Simulation summary

Q: What does r²SCAN give for Fe4Ga in I4/m?
A: The elongation of the equilibrium shape is 1.096, the flatness of the equilibrium shape is 1, the share of the equilibrium shape on its main form of face is 32 %, the mean surface energy of the equilibrium shape is 2.06 J/m², the formation energy of a 5 nm particle is 0.160 eV per atom and the sphericity of the equilibrium shape is 0.96.

Task: estimate the r2SCAN+rVV10 result for Au5Sn4 in C2/m (no spin).
Answer: density 12.22 g/cm³, cohesive energy 3.71 eV/atom and states at Fermi level 0.325 per eV per atom

Q: What does r2SCAN+rVV10 give for a neutral I-site vacancy (V_I) in Hg3 I4 In1 in Cmcm, no. 63 (I-rich)?
A: The defect formation energy is 1.45 eV.

Task: estimate the r²SCAN result for a neutral N-site vacancy (V_N) in N2 Tc1 Ti1 in Pmmn, no. 59.
Answer: change of the net moment by a vacancy 0.00 μB

Task: estimate the r²SCAN result for kesterite Cu2ZnSiS4 in I-4.
Answer: net moment 0.00 μB/atom

Task: estimate the r2SCAN+rVV10 result for Cl1 I1 Pt1 in R3̄m, no. 166.
Answer: energy of formation -0.34 eV/atom

Q: What does r2SCAN, against HSE06's band edges give for Ni at an interstitial site (Niᵢ) in Ge1 O5 Sn3 in P2₁, no. 4?
A: The defect's donor level, below the conduction-band bottom is 1.27 eV, the defect's acceptor level, above the valence-band top is 1.17 eV and the defect's deepest level, from the nearer band edge is 1.16 eV.

Task: estimate the r²SCAN result for the Ba1 O6 Ta2 (0 2 1) surface in Pmc2₁, no. 26.
Answer: surface energy 1.13 J/m2